Simulation summary

Calculations on NbAsO5 (space group P-1, no. 2) with r2SCAN yield a mean atomic volume of 10.6 Å³/atom.